{"compound": "one V atom on free-standing monolayer 1H-WS2 with one W vacancy", "method": "rev-vdW-DF2 on r2SCAN+rVV10 geometries", "remark": "the same calculation in r2SCAN+rVV10 missed its lab check", "binding energy (at its deepest site, against the free atom, positive if bound) [eV]": 12.08, "energy relative to the free atom (at the transition state for passing through) [eV]": -5.86, "energy relative to an adatom on the pristine sheet (at its deepest site) [eV]": -9.88, "energy relative to an adatom on the pristine sheet (at the transition state for passing through) [eV]": -3.65}